Simulation summary

1. La2Co4ZnGe3 (space group P-4m2, tetragonal): PBEsol volume 16.3 Å3/atom